formula, case, method, zero-point correction to the activation barrier (from the adsorbed state) [eV], zero-point correction to the transition-state energy (relative to the separated reactants) [eV], zero-point correction to the adsorption energy before reaction [eV], zero-point correction to the reaction energy (from the separated reactants to the separated products) [eV]
α-cristobalite SiO2(101) slab with 4.9 single Si–OH groups per square nanometer of surface, "reaction O-SiH2I* + N2O → O-SiHI(OH)* + N2 (oxidant's insertion; following O-H* + SiH2I2 → O-SiH2I* + HI; the grafted Si is bonded to one O of the surface), cell area 1.63 nm²", r2SCAN+rVV10, -0.09, -0.07, 0.02, 0.01